Within GGA-PBEsol, Cr2Ge2Ru3Tc (No. 47) is found to have a largest atomic moment of 2.01 μB, a magnetisation of 0.14 T, a size of the spin polarisation at Fermi level of 66 % and a lead of parallel spins over the best other order of -17 meV per magnetic atom.